Simulation summary

With harmonic transition-state theory on RPBE//rev-vdW-DF2, we obtain for Al(CH3)3_ads + MoF6_ads → Al(CH3)3F_ads + MoF5_ads over Mo(110) (remark: only an estimate, as no saddle converged) a log10 of the reverse reaction rate per site in s⁻¹ at unit coverages and 300 °C of -1.0.

With harmonic transition-state theory on rev-vdW-DF2, we obtain for the surface step SiHOC(CH3)(CHC(CH3)(O))* → SiOC(CH3)(CHC(CH3)(O))* + H* on the Ru(10-15) surface (remark: this method missed its lab check on barriers) a log10 of the reverse reaction rate per site in s⁻¹ at unit coverages and 300 °C of 5.7.

Calculations on the decomposition of adsorbed HBr to Br and H adatoms on the Si-terminated (10-11) face of hexagonal-phase MoSi2 with harmonic transition-state theory on rev-vdW-DF2 (remark: this method missed its lab check on barriers; the surface itself rearranges) yield a log10 of the reverse reaction rate per site in s⁻¹ at unit coverages and 300 °C of -0.9.

With harmonic transition-state theory on rev-vdW-DF2, we obtain for the reaction Si2H6* + Cl* → SiH3SiH2* + HCl* on Rh(111) precovered with 6.0 Cl per nm² (1.01 nm² cell) (remark: this method missed its lab check on clean surfaces' barriers; a bond is so stretched that an adsorbate may be little more than its pieces; an adsorbed state may be short-lived; the path may rise further; only an estimate, as no saddle converged) a log10 of the reverse reaction rate per site in s⁻¹ at unit coverages and 300 °C of -10.8.

With harmonic transition-state theory on RPBE//rev-vdW-DF2, we obtain for the reaction SiH3SiH2SiH2* → SiH2SiH2* + SiH3* on Ni-terminated δ-Ni2Si(100) (axes b < a < c) (remark: an earlier saddle may be higher) a log10 of the reverse reaction rate per site in s⁻¹ at unit coverages and 300 °C of 6.6.

With harmonic transition-state theory on r2SCAN+rVV10//rev-vdW-DF2, we obtain for the reaction Al(C2H5)3* + CoCl2* → Al(C2H5)3Cl* + CoCl* on the Al/Co-terminated CoAl(110) surface (remark: the same calculation in rev-vdW-DF2 missed its lab check on barriers; the energy of spin polarization is rev-vdW-DF2's; the program warned about an electronic state; may be too high, as its change with spin is borrowed; only an estimate, as no saddle converged; the slab's lower magnetic state isn't used) a log10 of the reverse reaction rate per site in s⁻¹ at unit coverages and 300 °C of 11.2.

Calculations on Mo(CO)5* → Mo(CO)4* + CO* on Si-terminated Mo3Si(110) with harmonic transition-state theory on RPBE//rev-vdW-DF2 (remark: the saddle is mainly another motion than the bond's breaking) yield a log10 of the reverse reaction rate per site in s⁻¹ at unit coverages and 300 °C of 0.7.

Calculations on the reaction CNH* → CN* + H* on Al/Sc-terminated Al3Sc(111) with harmonic transition-state theory on RPBE//rev-vdW-DF2 (remark: the surface itself rearranges) yield a log10 of the reverse reaction rate per site in s⁻¹ at unit coverages and 300 °C of 4.9.

With harmonic transition-state theory on rev-vdW-DF2, we obtain for the dissociation of SiH4* into SiH3* and H* on the Si-terminated C54 TiSi2(111) surface precovered with 8.8 Br atoms/nm² (1.36 nm² cell) (remark: this method missed its lab check on clean surfaces' barriers; the surface itself rearranges; an adsorbed state may be short-lived; the layer has a lower arrangement that the search missed; the barrier may be too high, as the path starts above the reactants' lowest state; counts from the reactant's rearranged layer; the top may be too high, as its layer is in a higher form than the reactant's; the search may have missed a lower arrangement of the layer; may include a further rebuilding of the surface; the layer is metastable) a log10 of the reverse reaction rate per site in s⁻¹ at unit coverages and 300 °C of 4.2.

Calculations on Mo(NH2)Cl3(ad) → Mo(NH)Cl3(ad) + H(ad) on β-Mo2N(001) (Mo/N-terminated) with harmonic transition-state theory on RPBE//rev-vdW-DF2 (remark: the program warned about an electronic state) yield a log10 of the reverse reaction rate per site in s⁻¹ at unit coverages and 300 °C of 1.8.

Calculations on SiCl3N(CH3)2(a) → N(CH3)2(a) + SiCl3(a), NiSi(111), Ni/Si termination with harmonic transition-state theory on RPBE//rev-vdW-DF2 (remark: only an estimate, as no saddle converged; further bonds break past the saddle) yield a log10 of the reverse reaction rate per site in s⁻¹ at unit coverages and 300 °C of -8.1 and a log10 of the probability of reaction per surface impingement from the gas at 300 °C of -19.1.

With harmonic transition-state theory on r2SCAN+rVV10//rev-vdW-DF2, we obtain for the reaction CHC* → CH* + C* on Al-terminated θ-CuAl2(001) (remark: the same calculation in rev-vdW-DF2 missed its lab check on barriers) a log10 of the reverse reaction rate per site in s⁻¹ at unit coverages and 300 °C of -0.2.

Calculations on the reaction Al(CH3CH(CH2)CH3)3Cl* → Al(CH3CH(CH2)CH3)3* + Cl* on Al/Ir-terminated IrAl(110) with harmonic transition-state theory on optB88-vdW//rev-vdW-DF2 (remark: the same calculation in rev-vdW-DF2 missed its lab check on barriers; the barrier may be far too high, as the path may not begin at the reactant's lowest pose; only an estimate, as no saddle converged) yield a log10 of the reverse reaction rate per site in s⁻¹ at unit coverages and 300 °C of 4.1.

With harmonic transition-state theory on RPBE//rev-vdW-DF2, we obtain for conversion of the ring species cyclo[CH(CH3)CH2CH2CH2CH2]* to cyclo[C(CH3)CH2CH2CH2CH2]* with release of H* onto Ir(111) a log10 of the reverse reaction rate per site in s⁻¹ at unit coverages and 300 °C of 7.6 and a log10 of the probability of reaction per surface impingement from the gas at 300 °C of -17.3.

Calculations on the reaction SiH4* + I* → SiH3* + HI* on Si-terminated TaSi2(10-12) with harmonic transition-state theory on RPBE//rev-vdW-DF2 (remark: the barrier may be far too high, as the path may not begin at the reactant's lowest pose) yield a log10 of the reverse reaction rate per site in s⁻¹ at unit coverages and 300 °C of 8.5.

Calculations on Al-to-Ti transfer of CH3CH(CH2)CH3 on Al-terminated Al3Ti(110) (Al(CH3CH(CH2)CH3)3Br* + TiBr3* → Al(CH3CH(CH2)CH3)2Br* + Ti(CH3CH(CH2)CH3)Br3*) with harmonic transition-state theory on optB88-vdW//rev-vdW-DF2 (remark: the same calculation in rev-vdW-DF2 missed its lab check on barriers) yield a log10 of the reverse reaction rate per site in s⁻¹ at unit coverages and 300 °C of 5.7.